With LAK on r²SCAN geometries, we obtain for In-doped Si3Ge (P-4m2, 0.694% of Si sites substituted, 2.5×10²⁰ cm⁻³) (ordered alloy, periodic array of neutral dopants, site beside 2 Si and 2 Ge, at the undoped r2SCAN lattice, site symmetry mm2, no spin-orbit coupling) (remark: the same calculation in HSE06 missed its lab check; another form is close in energy, and other methods may prefer it) a calculated change in the band gap (undoped host with as many holes in jellium) of 0.005 eV, an optical effective mass (undoped host with as many holes in jellium) of 0.331 m_e and a unscreened plasma energy (undoped host with as many holes in jellium) of 1.02 eV. With HSE06 on r²SCAN geometries, we obtain for heavily aluminum-doped 3C-SiC (F-43m, doping concentration 1.5×10²¹ cm⁻³, 3.12% Si-site substitution) (periodic array of neutral dopants, at the undoped r2SCAN lattice, no spin-orbit coupling) (remark: this method missed its lab check) a calculated change in the band gap (undoped host with as many holes in jellium) of -0.004 eV, an optical effective mass (undoped host with as many holes in jellium) of 0.679 m_e and a unscreened plasma energy (undoped host with as many holes in jellium) of 1.75 eV. Calculations on 4H-SiC (P63mc) doped with 7.6×10²⁰ cm⁻³ N (1.56% of the C sublattice) (periodic array of neutral dopants, site beside 4 Si (quasi-cubic), at the undoped r2SCAN lattice, site symmetry 3m, no spin-orbit coupling) with r²SCAN (remark: the same calculation in HSE06 missed its lab check; another form is close in energy, and other methods may prefer it) yield a calculated change in the band gap (undoped host with as many electrons in jellium) of -0.006 eV, an optical effective mass (undoped host with as many electrons in jellium) of 0.420 m_e and a unscreened plasma energy (undoped host with as many electrons in jellium) of 1.58 eV. With r²SCAN, we obtain for InP:Te (F-43m, N_Te = 7.3×10²⁰ cm⁻³, 3.7% of P sites) (periodic array of neutral dopants, at the undoped r2SCAN+rVV10 lattice, no spin-orbit coupling) (remark: the same calculation in HSE06 missed its lab check) a calculated change in the band gap (undoped host with as many electrons in jellium) of -0.011 eV. Calculations on SiGe:Al (F-43m, N_Al = 8.7×10²⁰ cm⁻³, 3.7% of Si sites) (ordered alloy, periodic array of neutral dopants, at the undoped r2SCAN lattice, no spin-orbit coupling) with r²SCAN (remark: the same calculation in HSE06 missed its lab check) yield a calculated change in the band gap (undoped host with as many holes in jellium) of 0.019 eV, an optical effective mass (undoped host with as many holes in jellium) of 0.326 m_e and a unscreened plasma energy (undoped host with as many holes in jellium) of 1.92 eV. With LAK on r²SCAN geometries, we obtain for antimony-doped P6₃mc ZnO with 1.39% substitution on the zinc sublattice (5.9×10²⁰ dopant atoms/cm³) (periodic array of neutral dopants, at the undoped r2SCAN lattice, site symmetry 3m, no spin-orbit coupling) (remark: the same calculation in HSE06 missed its lab check; another form is close in energy, and other methods may prefer it) a calculated change in the band gap (undoped host with as many electrons in jellium) of -0.004 eV, a rise of the absorption edge (undoped host with as many electrons in jellium) of 0.920 eV, an optical effective mass (undoped host with as many electrons in jellium) of 0.398 m_e and a unscreened plasma energy (undoped host with as many electrons in jellium) of 1.43 eV. Calculations on 3C-SiC (F-43m) with B on 6.25% of the Si sites (3.0×10²¹ cm⁻³) (periodic array of neutral dopants, at the undoped r2SCAN lattice, no spin-orbit coupling) with r²SCAN (remark: the same calculation in HSE06 missed its lab check) yield a calculated change in the band gap (undoped host with as many holes in jellium) of 0.077 eV, an optical effective mass (undoped host with as many holes in jellium) of 0.740 m_e and a unscreened plasma energy (undoped host with as many holes in jellium) of 2.37 eV. With HSE06 on r²SCAN geometries, we obtain for heavily tin-doped β-Ga2O3 (C2/m) with dopants occupying 8.33% of the gallium sites (3.2×10²¹ atoms/cm³) (periodic array of neutral dopants, site beside 6 O, at the undoped r2SCAN lattice, site symmetry m, no spin-orbit coupling) (remark: this method missed its lab check) a calculated change in the band gap (undoped host with as many electrons in jellium) of -0.297 eV, a rise of the absorption edge (undoped host with as many electrons in jellium) of 1.768 eV, an optical effective mass (undoped host with as many electrons in jellium) of 0.539 m_e and a unscreened plasma energy (undoped host with as many electrons in jellium) of 2.85 eV.